First-principles data

Formula  Symmetry  System  Theory  Remark  Result
Mo6W  C2/m  (100)-oriented surface, d_slab = 9.0 Å  PBE  -  average nearest-neighbor distance 2.582 Å; film thickness (nucleus to nucleus) 7.374 Å; minimum interatomic distance 2.499 Å
AlGaSb2  Pmc21  (010)-oriented surface, d_slab = 22.7 Å  PBE  -  average nearest-neighbor distance 2.679 Å; film thickness (nucleus to nucleus) 20.82 Å; minimum interatomic distance 2.617 Å
As2LaRh2  P4/nmm  (100)-oriented surface, d_slab = 6.5 Å  PBE  -  average nearest-neighbor distance 2.589 Å; film thickness (nucleus to nucleus) 4.878 Å; minimum interatomic distance 2.400 Å
rock-salt magnesium sulphide  -  (110)-oriented surface, d_slab = 5.5 Å  PBEsol  -  average nearest-neighbor distance 2.536 Å; film thickness (nucleus to nucleus) 3.701 Å; minimum interatomic distance 2.477 Å
Hf2ReZn  Fm-3m  (110)-oriented surface, d_slab = 6.9 Å  PBEsol  -  average nearest-neighbor distance 2.751 Å; film thickness (nucleus to nucleus) 4.654 Å; minimum interatomic distance 2.658 Å
Mo2Ta  Cmcm  (001)-oriented surface, d_slab = 9.0 Å  PBEsol  -  average nearest-neighbor distance 2.677 Å; film thickness (nucleus to nucleus) 6.647 Å; minimum interatomic distance 2.648 Å
Co5Pt  P2/m  (001)-oriented surface, d_slab = 12.2 Å  PBEsol  -  average nearest-neighbor distance 2.443 Å; film thickness (nucleus to nucleus) 10.28 Å; minimum interatomic distance 2.394 Å
GaInSe2  R3m  2D sheet, 1 monolayer  PBE+D3(BJ)  -  average nearest-neighbor distance 2.573 Å; geometric thickness (center to center of the outermost atoms) 5.133 Å; length of lattice vector a 3.891 Å
NbMoS4  Cm  sheet, 3 layers  PBE+D3(BJ)  -  average nearest-neighbor distance 2.418 Å; geometric thickness (center to center of the outermost atoms) 14.89 Å; mean interlayer distance 5.869 Å
strontium nitride iodide  R-3m  (11-20)-oriented surface, d_slab = 5.9 Å  PBEsol  -  average nearest-neighbor distance 2.667 Å; film thickness (nucleus to nucleus) 4.900 Å; minimum interatomic distance 2.320 Å
CdHgSTe  R3m  (11-20)-oriented surface, d_slab = 4.4 Å  PBEsol  -  average nearest-neighbor distance 2.532 Å; film thickness (nucleus to nucleus) 3.030 Å; minimum interatomic distance 2.455 Å
B2NP  R3m  (11-20)-oriented surface, d_slab = 4.3 Å  r²SCAN  -  average nearest-neighbor distance 1.612 Å; film thickness (nucleus to nucleus) 3.609 Å; minimum interatomic distance 1.449 Å
PbMgO2  P4/nmm  (100) surface, 4.8 Å film  PBE  -  average nearest-neighbor distance 2.057 Å; film thickness (nucleus to nucleus) 3.461 Å; minimum interatomic distance 1.859 Å
α-germanium monoselenide  -  2D sheet, 1 monolayer  rev-vdW-DF2  -  average nearest-neighbor distance 2.544 Å; geometric thickness (center to center of the outermost atoms) 2.587 Å; length of lattice vector a 3.954 Å; unit-cell edge length b 4.254 Å
HgPtSn  F-43m  (110)-oriented surface, d_slab = 6.8 Å  PBEsol  -  average nearest-neighbor distance 2.741 Å; film thickness (nucleus to nucleus) 4.835 Å; minimum interatomic distance 2.684 Å
GeNi2Si  P21/m  (010)-oriented surface, d_slab = 10.1 Å  PBEsol  -  average nearest-neighbor distance 2.271 Å; film thickness (nucleus to nucleus) 8.582 Å; minimum interatomic distance 2.221 Å
titanium  Fm-3m  (110)-oriented surface, d_slab = 10.0 Å  PBEsol  -  average nearest-neighbor distance 2.770 Å; film thickness (nucleus to nucleus) 8.340 Å; minimum interatomic distance 2.728 Å
Au2Cu2InSn  I4mm  (100)-oriented surface, d_slab = 4.0 Å  PBEsol  -  average nearest-neighbor distance 2.597 Å; film thickness (nucleus to nucleus) 2.503 Å; minimum interatomic distance 2.516 Å
Al2NiTa  I-4m2  (100)-oriented surface, d_slab = 7.5 Å  LDA  -  average nearest-neighbor distance 2.489 Å; film thickness (nucleus to nucleus) 6.087 Å; minimum interatomic distance 2.390 Å
C3HfTa2  Immm  (010)-oriented surface, d_slab = 6.7 Å  PBEsol  -  average nearest-neighbor distance 2.176 Å; film thickness (nucleus to nucleus) 4.607 Å; minimum interatomic distance 2.081 Å
MnReS4  P-1  2D sheet, 2 monolayers  PBE+D3(BJ)  doubtful  average nearest-neighbor distance 2.285 Å; geometric thickness (center to center of the outermost atoms) 9.238 Å; mean interlayer distance 5.920 Å
Ga2Ni3Sn2  C2/m  (001)-oriented surface, d_slab = 14.7 Å  PBE  -  average nearest-neighbor distance 2.464 Å; film thickness (nucleus to nucleus) 12.54 Å; minimum interatomic distance 2.405 Å
AlGe2SnY2  -  (100) thin film, thickness ≈ 10 Å, indices referred to the ordered cell, Sc substituted for the outermost Y  PBE  -  average nearest-neighbor distance 2.800 Å; geometric thickness (center to center of the outermost atoms) 8.509 Å; distance from a substituted site to the nearest host atom in the film 2.717 Å
CdMgO4Zn2  Amm2  (010)-oriented surface, d_slab = 12.0 Å  r²SCAN  -  average nearest-neighbor distance 1.947 Å; film thickness (nucleus to nucleus) 10.66 Å; minimum interatomic distance 1.887 Å